Calculated properties

Task: estimate the r²SCAN result for layered hexagonal phase of AlN with a scandium cation fraction of 50%, constrained to stay flat (fully relaxed, single Al24Sc24N48 SQS) (remark: not checked against measurements).
Answer: total energy difference with respect to the wurtzite phase 21.2 meV per formula unit